Simulation summary

When an O atom (in C6H15O3Ti; bonded to C and Ti) of the adsorbed product of the step O-Ti(OiPr)3* + H2O → O-Ti(OH)(OiPr)2* + iPrOH (earlier: Ti(OiPr)4 binds at O-H and loses OiPr as iPrOH) on surface-hydroxylated m-HfO2(-111) (2.3 OH_t and 2.3 OH_br per nm²) (surface concentration Γ = 0.76 nm⁻²) is calculated with r2SCAN on r2SCAN+rVV10 geometries (remark: the product may have lower forms), the Bader charge of O (ground state) is -1.16 e, the Bader charge of O (with the core hole, counting its charge) is -0.70 e and the adsorbate's gain of Bader electrons with the core hole (which overstates the charge transfer) is 0.28.
We ran r²SCAN on a complex of Y on the La site and the O self-interstitial in hexagonal lanthanum sesquioxide (P-3m1, trigonal) (q = 0, O site (6 × La, 2.73 Å)) and found that its Bader charge of O (one atom 1.2 Å from the defect's centre) is -0.77 e, its Bader charge of O (one atom 2.1 Å from the defect's centre) is -1.36 e, its Bader charge of O (one atom 2.4 Å from the defect's centre, the lower in value of 2 sorts there) is -1.39 e, its Bader charge of O (one atom 2.4 Å from the defect's centre, the higher in value of 2 sorts there) is -0.77 e, its Bader charge of O (one atom 2.7 Å from the defect's centre) is -1.45 e and its Bader charge of O (one atom 3.1 Å from the defect's centre) is -1.38 e.